* BiSbSeTe2 [P21/m]: PBE+D3(BJ) mean spacing of the layers 9.845 Å